Calculated properties

SiO2 on 4H-SiC(11-20), O vacancy (charge +1; spin moment 1 μB; 0.6 Å into the amorphous SiO2 from the interface; nearest its centre are C at 1.7 Å, Si at 2.2 Å and O at 2.3 Å) in a stack by PBEsol on HSE06 geometries (remark: atoms' shifts narrowly missed their lab check; one small model of the interface) -> initial-state C 1s binding-energy shift caused by the defect (one atom 2.9 Å from the defect's centre) 0.65 eV, initial-state O 1s binding-energy shift caused by the defect (one atom 2.9 Å from the defect's centre) 0.46 eV, initial-state O 1s binding-energy shift caused by the defect (one atom 3.0 Å from the defect's centre) 0.70 eV, initial-state Si 2p binding-energy shift caused by the defect (one atom 3.1 Å from the defect's centre) 0.20 eV, initial-state Si 2p binding-energy shift caused by the defect (one atom 3.4 Å from the defect's centre, the lower in value of 2 sorts there) 0.55 eV, initial-state Si 2p binding-energy shift caused by the defect (one atom 3.4 Å from the defect's centre, the higher in value of 2 sorts there) 0.69 eV